Simulation summary

- Rb3NbSe2Te2 (#42): r2SCAN+rVV10+SOC electron effective mass 0.99 m_e
- Al7P5As2 (I-4m2): GGA-PBEsol (remark: doubtful) electron effective mass 0.42 m_e
- C12H10I2ZnN2O4 (#2): rVV10 (remark: doubtful: the cell isn't fully relaxed) electron effective mass 2.93 m_e
- C7H4F2Se (#11): PBEsol+D3(BJ) (remark: doubtful) electron effective mass 1.59 m_e
- Ag3AuO6 (silver gold oxide) (#1): r²SCAN electron effective mass 0.89 m_e
- C8H6N2O2Se4 (#2), on the lattice of C8H6N2O2S4: r2SCAN+D3(BJ) electron effective mass 0.54 m_e
- ordered BaS0.25Se0.75 (#65): HSE (remark: doubtful) electron effective mass 0.41 m_e
- Ga4AlAs3Sb2 (#44): LAK electron effective mass 0.07 m_e
- MgZrTe2 (magnesium zirconium telluride) (#194), at 2 GPa: HSE (remark: doubtful: two programs disagree under PBEsol) electron effective mass 0.54 m_e
- NaLiSc2S4 (sodium lithium scandium sulfide) (#156), -4.5% biaxial strain in the (0001) plane, other dimensions held: GGA-PBEsol electron effective mass 0.62 m_e
- AuNa2AsS4 (Pmn21): TASK electron effective mass 0.61 m_e
- BaHfSb2O8 (#12), +1.5% biaxial strain in the (001) plane, other dimensions held: GGA-PBEsol electron effective mass 0.45 m_e
- Na2TlPSe4 (#121), on the lattice of Na2TlPS4: HSE electron effective mass 1.29 m_e
- In2Al4As5Sb (#156): GGA-PBEsol electron effective mass 0.07 m_e
- GaSc2N3 (gallium scandium nitride) (#44): GGA-PBEsol electron effective mass 0.69 m_e
- Sr2CaBi2 intermetallic (#36): HSE electron effective mass 0.28 m_e
- Al3In2P2Sb3 (#8): r²SCAN electron effective mass 0.11 m_e
- alpha-nickel(II) molybdate, +2.4% biaxial strain in the (100) plane, other dimensions held: r²SCAN (remark: doubtful) electron effective mass 1.95 m_e
- ordered Cd0.75Hg0.25S (#25): DFT-LDA electron effective mass 0.06 m_e
- BaSr2MgAs2O (#107): TASK electron effective mass 0.36 m_e
- ordered Al0.8Ga0.2P (#82): r²SCAN (remark: doubtful) electron effective mass 0.33 m_e
- zinc-blende CdS (F-43m), +1% uniaxial strain along [110]: DFT-LDA electron effective mass 0.10 m_e [expt.: unstrained CdS (phase not stated): electron mass = 0.2 m_e (isotropic)]
- RbTe (rubidium telluride) (#55), +0.8% uniaxial strain along [100]: GGA-PBEsol (remark: doubtful) electron effective mass 0.75 m_e
- SbSe2 (#12), on the lattice of AsSe2: rMS-RPBEl (remark: doubtful: the cell's symmetry or starting geometry may have kept it from a lower structure) electron effective mass 0.25 m_e